{"compound": "bare (110)-oriented tungsten surface", "system": "ordered monolayer of the amine C18H39N (R-NH2 → RNH2*, R = octadecyl), 4.72 molecules/nm², 1 per cell", "method": "rev-vdW-DF2", "no. of gauche bonds in tails [per cell]": 0, "average number of bonds formed with the substrate [per molecule]": 1, "bond length between the molecule's anchoring N atom and the substrate W [Å]": 2.33}
{"compound": "bare (100)-oriented copper surface", "system": "ordered monolayer of the carboxylic acid C12H24O2 (R-COOH → RCOO* + ½ H2, R = undecyl), 3.94 molecules/nm², 1 per cell", "method": "rev-vdW-DF2", "no. of gauche bonds in tails [per cell]": 0, "average number of bonds formed with the substrate [per molecule]": 3, "average O(molecule)–Cu(surface) bond distance [Å]": 2.07}
{"compound": "bare (1̄11) surface of the monoclinic polymorph of HfO₂", "system": "ordered monolayer of the alcohol C8H18O (R-OH → RO* + H*, R = octyl, H* on a surface anion), 4.58 molecules/nm², 2 per cell", "method": "rev-vdW-DF2", "remark": "protons moved, so the layer isn't quite the equation's product", "no. of gauche bonds in tails [per cell]": 0, "average number of bonds formed with the substrate [per molecule]": 1, "average O(molecule)–Hf(surface) bond distance [Å]": 2.17}
{"compound": "bare Ru(0001)", "system": "ordered monolayer of the thiol C12H23F3S (R-SH → RS* + ½ H2, R = 12,12,12-trifluorododecyl), 4.54 molecules per nm², 2 per cell", "method": "rev-vdW-DF2", "no. of gauche bonds in tails [per cell]": 0, "average number of bonds formed with the substrate [per molecule]": 3, "average S(molecule)–Ru(surface) bond distance [Å]": 2.55}
{"compound": "bare α-Al₂O₃(0001) slab", "system": "ordered monolayer of the phosphonic acid C11H25O4P (R-PO(OH)2 → RPO3H* + H*, R = 11-hydroxyundecyl, H* on a surface anion), 2.56 molecules/nm², 1 per cell", "method": "rev-vdW-DF2", "remark": "protons moved, so the layer isn't quite the equation's product; includes a rearrangement of the surface", "no. of gauche bonds in tails [per cell]": 0, "average number of bonds formed with the substrate [per molecule]": 3, "average O(molecule)–Al(surface) bond distance [Å]": 1.82}
{"compound": "bare Cu₂O(111) surface", "system": "ordered monolayer of the carboxylic acid C12H24O2 (R-COOH → RCOO* + H*, R = undecyl, H* on a surface anion), 3.23 molecules/nm², 1 per cell", "method": "rev-vdW-DF2", "remark": "a non-stoichiometric surface may be more stable; protons moved, so the layer isn't quite the equation's product; includes a rearrangement of the surface", "no. of gauche bonds in tails [per cell]": 0, "average number of bonds formed with the substrate [per molecule]": 1, "bond length between the molecule's anchoring O atom and the substrate Cu [Å]": 1.87}